Simulation summary

* decomposition N(CH3)2* → CH3NCH2* + H* over Al-terminated γ-TiAl(110): optB88-vdW//rev-vdW-DF2 (remark: the same calculation in rev-vdW-DF2 missed its lab check) activation barrier relative to the adsorbed reactant 1.28 eV